DFT results

compound; symmetry; theory; result
FeGaSb2O8; Pmmm; r²SCAN+U; ρ 6.28 g/cm^3
SrSc2ThO6; P21/m, no. 11; r²SCAN; "ρ 6.34 g/cm^3; energy relative to the most stable decomposition products 34 meV per atom; energy of cohesion 7.06 eV atom⁻¹"
TlBF4; C2/c, no. 15; r²SCAN+rVV10; "ρ 5.62 g/cm^3; energy of cohesion 4.88 eV atom⁻¹"
CoAsS3; Pnma, no. 62; r²SCAN+rVV10; "ρ 4.40 g/cm^3; energy relative to the most stable decomposition products 35 meV per atom; energy of cohesion 3.79 eV atom⁻¹"